{"compound": "Hf–O bond cleavage in Hf(OH)₃-OHf(OH)₃ (a cluster model of HfO₂) by OH⁻ in aqueous solution", "system": "4 additional explicit water molecules, 1 M etchant, hydrolysis", "method": "ωB97M-V/SMD//B3LYP-D4", "remark": "this method missed its lab check; includes the metal's uptake of water; the metal may hold too few waters; forms with a further bridge, which can be much lower, were left out", "electronic energy of the reactant complex relative to the isolated reactants [kJ mol⁻¹]": -211.9, "electronic activation energy ΔE‡ for breaking the Hf–O bond, referenced to infinitely separated reactants [kJ mol⁻¹]": -160.0, "electronic energy of the exit-channel complex relative to the separated-reactant asymptote [kJ mol⁻¹]": -184.5}
{"compound": "the gas-phase silylation PtCl2(CO)2 + Si2H6 → Pt(SiH3)Cl(CO)2 + SiH3Cl", "method": "ωB97X-D3(BJ)", "length of the first reactant's platinum–chlorine bond undergoing reaction [Å]": 2.28, "Mayer bond index for the Pt-Cl bond that reacts in the first reactant": 0.81, "Hirshfeld partial charge on the Pt atom of the first reactant [e]": 0.33, "length of the reacting Si–Si bond in the second reactant [Å]": 2.33, "second-reactant Si–Si Mayer bond order for the bond that reacts": 0.95, "Hirshfeld stockholder charge on the Si atom where the second reactant reacts [e]": 0.2}
{"compound": "OH-terminated amorphous HfO₂ (6.7 OH nm⁻²)", "system": "reaction C3H9Si* + H2O → C3H10OSi + H* at a full inhibitor layer of (dimethylamino)trimethylsilane (bound by SiMe3(NMe2) + H* → SiC3H9* + C2H7N; 2.5 per nm²), at a gas pressure of 10 Pa, in a 1.19 nm² simulation cell", "method": "transition-state theory on ωB97M-V//r2SCAN+rVV10", "remark": "r2SCAN+rVV10 missed its lab check on layers' densities and losses; a higher saddle may lie on the way; one patch of a glass that a learned potential made; with estimated vibrations", "log10 of the forward rate constant from the adsorbed state (s⁻¹) at 250 °C": -5.9}
{"compound": "gas-phase dissociative electron attachment e⁻ + PMe2 → PMe⁻ + CH3", "method": "CCSD(T)//ωB97X-D3(BJ)", "remark": "not checked against measurements", "thermochemical onset at 0 K [eV]": 2.24}
{"compound": "gaseous tBuCOOH", "system": "name: pivalic acid", "method": "ωB97X-D3(BJ)", "vibrational zero-point energy [eV]": 4.019}
{"compound": "the C54 TiSi2(001) / 4 atomic planes of bcc Ta(110) / C54 TiSi2(001) junction", "system": "listed from the bottom up, matched at 4:10:4 surface cells, strained by up to 1.2%, each crystal's close-packed rows turned from the last one's by 4° then 4°, with a the shortest axis and c the longest", "method": "PBEsol", "remark": "the same calculation in r2SCAN missed its lab check; an idealized interface", "interfacial work of adhesion between Ta and the overlying TiSi₂ [J/m2]": 4.37}
{"compound": "interstitial O in amorphous In-Ga-Zn oxide (In:Ga:Zn = 2:1:1)", "system": "at a site where it rests at charge 0 as a peroxide ion, with O bonded to In at 2.25 Å, In at 2.34 Å, and O bonded to In at 2.23 Å, In at 2.29 Å, In at 2.30 Å", "method": "HSE06", "remark": "a learned potential made the glass; not checked against measurements, and a related check on crystals missed; a single hole may be bound too weakly; one site in one model; a lower form of another sort isn't counted", "(0/−1) CTL below the CBM [eV]": 0.29, "(−1/−2) CTL below the CBM [eV]": 1.11, "(0/−1) CTL above the VBM [eV]": 1.82, "(−1/−2) CTL above the VBM [eV]": 1.01}
{"compound": "aqueous equilibrium [Ce(H2O)9]⁴⁺ + C3H2O4²⁻ ⇌ [Ce(C3H3O4)(OH)(H2O)6]²⁺ + 2 H2O", "system": "ligand, in any protonation state: malonate", "method": "ωB97M-V/SMD//B3LYP-D4 with 12 explicit outer waters", "remark": "this method missed its lab check; the method's mean absolute error on like measurements is 1.8 log units", "log10 of the stability constant at 25 °C": 9.4, "standard free energy of reaction (ΔG°_r, 25 °C) [kJ mol⁻¹]": -53.7}
{"compound": "a free-standing (-111) film of 3 cation layers cut from monoclinic (P21/c) Hf0.5Zr0.5O2", "system": "Hf and Zr in alternate planes, with 4 H2O taken up on each face per 44 Å² cell", "method": "PBEsol on r2SCAN+rVV10 geometries", "remark": "not checked against measurements", "energy with respect to the bulk monoclinic (P21/c) phase and isolated H₂O at 0 K [meV per cation]": -234.3}
{"compound": "the reaction SiHI* → SiI* + H* on Ni/Si-terminated NiSi(010) (axes b < a < c)", "method": "rev-vdW-DF2", "remark": "this method missed its lab check", "activation barrier relative to the adsorbed reactant [eV]": 0.40}
{"compound": "Al(CH₃)-covered Cu(111)", "system": "cell cross-section 0.9 nm^2", "method": "optB88-vdW//rev-vdW-DF2", "remark": "not checked against measurements; the surface itself rearranges; at best metastable in rev-vdW-DF2", "mean reaction energy per adsorbate for forming the adlayer from Al(s), CH₄(g) and H₂(g), at 12.2 nm⁻² [eV]": 0.50}
{"compound": "interstitial H at the Σ5 (310)[001] symmetric tilt grain boundary in bcc Mo", "system": "uniaxial tensile strain along the GB normal at 0 K with fixed transverse dimensions, one hydrogen atom per 0.31 nm² of GB, bicrystal of 52 sites, 5.2 Å wide at its narrowest, 13 Å between GBs, strain measured from the undoped bicrystal's length", "method": "r2SCAN", "distance between the H-Mo neighbours that the load stretches most (at the highest stress) [Å]": 3.12, "radius of the largest void, to the nearest nucleus (at the highest stress) [Å]": 2.2, "largest lateral slip between neighbouring atoms (at the highest stress) [Å]": 0.2}